First-principles data

Compound  Space group  Functional  Hole drift mobility μ_p (⊥ c, T = 300 K) [cm²/Vs]  Hole drift mobility μ_p (∥ c, T = 300 K) [cm²/Vs]  Mean μ_p within the strained plane at room temperature [cm²/Vs]  μ_p normal to the strained plane at room temperature [cm²/Vs]
AlBPSb  #156  PBEsol on HSE06 bands+SOC  1656  458.3  1656  458.3
ordered In0.25Ga0.25Al0.5N  #121  PBEsol on HSE06 bands+SOC  59.59  57.60  59.59  57.60